[LAK] HfTaZr2Ge2 (No. 99): density of states N(E) averaged over approximately EF ± 0.2 eV = 0.674 states/eV per atom
[LDA+U] NiRuF6 (P312): density of states N(E) averaged over approximately EF ± 0.2 eV = 0.872 states/eV per atom, spin polarisation near the Fermi level = -100 %, max. atomic spin moment ms = 1.833 Bohr magnetons
[DFT (PBEsol)] HfZrIr6B (No. 216), +3% biaxial strain in the (001) plane: density of states N(E) averaged over approximately EF ± 0.2 eV = 0.410 states/eV per atom, E(ε) − E(0) = 38.12 meV per atom, avg. in-plane stress (+ = tension) = 13.56 GPa
[hybrid DFT (HSE06)] Ni5SnP (No. 123): density of states N(E) averaged over approximately EF ± 0.2 eV = 0.375 states/eV per atom
[r2SCAN+D3(BJ)] Nb2TiSe6 (No. 12): density of states N(E) averaged over approximately EF ± 0.2 eV = 0.543 states/eV per atom
[DFT (r2SCAN)] Mo2NiCuAl4 (No. 38): density of states N(E) averaged over approximately EF ± 0.2 eV = 0.560 states/eV per atom
[DFT-LDA] Ti2MoN3 (Immm), at 12 GPa: density of states N(E) averaged over approximately EF ± 0.2 eV = 0.428 states/eV per atom
[DFT (PBEsol)] Ti2RhAl2 (No. 160): density of states N(E) averaged over approximately EF ± 0.2 eV = 0.893 states/eV per atom
[optB88-vdW] 6R-TaSe2, at 3 GPa: density of states N(E) averaged over approximately EF ± 0.2 eV = 0.588 states/eV per atom
[DFT (PBEsol)] Hf2Fe7 (No. 12) (remark: doubtful): density of states N(E) averaged over approximately EF ± 0.2 eV = 0.912 states/eV per atom
[r2SCAN+D3(BJ)] GeSeTe (Immm), at 4.5 GPa: density of states N(E) averaged over approximately EF ± 0.2 eV = 0.216 states/eV per atom
[N12] LiZr3O6 (No. 8): density of states N(E) averaged over approximately EF ± 0.2 eV = 0.396 states/eV per atom
[vdW-DF-cx] CdCoF5 (No. 71), +3.6% shear strain between [010] and [001]: density of states N(E) averaged over approximately EF ± 0.2 eV = 0.756 states/eV per atom, spin polarisation near the Fermi level = -74.47 %, max. atomic spin moment ms = 2.771 Bohr magnetons
[DFT (PBEsol)] Hf4FeCuP2 (No. 6), +1% uniaxial strain along [001]: density of states N(E) averaged over approximately EF ± 0.2 eV = 0.630 states/eV per atom, E(ε) − E(0) = 0.712 meV per atom, uniaxial normal stress (compression negative) = 1.801 GPa
[DFT (PBEsol)] BaNiCu2 (No. 160), +2% biaxial strain in the (0001) plane: density of states N(E) averaged over approximately EF ± 0.2 eV = 0.560 states/eV per atom, ⟨vF⟩ = 4.953 10⁵ m/s, E(ε) − E(0) = 8.783 meV per atom, avg. in-plane stress (+ = tension) = 3.546 GPa
[vdW-DF3-opt2] Ti3C2N (No. 71): density of states N(E) averaged over approximately EF ± 0.2 eV = 0.267 states/eV per atom
[DFT (r2SCAN)] ScCoZn (No. 74), -2% biaxial strain in the (100) plane: density of states N(E) averaged over approximately EF ± 0.2 eV = 0.695 states/eV per atom, E(ε) − E(0) = 8.211 meV per atom, avg. in-plane stress (+ = tension) = -4.402 GPa
[DFT (r2SCAN)] Ni4Co2AuIn3 (No. 6), +1.5% biaxial strain in the (001) plane, other dimensions held: density of states N(E) averaged over approximately EF ± 0.2 eV = 0.603 states/eV per atom, spin polarisation near the Fermi level = -27.13 %, max. atomic spin moment ms = 2.102 Bohr magnetons
[hybrid DFT (HSE06)] IrZrTe4 (No. 10): density of states N(E) averaged over approximately EF ± 0.2 eV = 0.329 states/eV per atom
[OFR2] 1T-NbS2, +2.4% uniaxial strain along [1-100], other dimensions held: density of states N(E) averaged over approximately EF ± 0.2 eV = 0.660 states/eV per atom, ⟨vF⟩ = 4.170 10⁵ m/s
[DFT (PBEsol)] HfTaNbN3 (No. 156): density of states N(E) averaged over approximately EF ± 0.2 eV = 0.390 states/eV per atom
[DFT-LDA] Pd2Cu2Ag3 (No. 8), +3% biaxial strain in the (010) plane, other dimensions held: density of states N(E) averaged over approximately EF ± 0.2 eV = 0.313 states/eV per atom
[hybrid DFT (HSE06)] Cu2GeSTe2 (Imm2), +1.5% shear strain between [100] and [010]: density of states N(E) averaged over approximately EF ± 0.2 eV = 0.127 states/eV per atom, E(ε) − E(0) = 0.326 meV per atom, shear stress component = 0.292 GPa
[DFT-LDA] MnOs6Ga (No. 187), on the lattice of MnNi6Ga: density of states N(E) averaged over approximately EF ± 0.2 eV = 0.741 states/eV per atom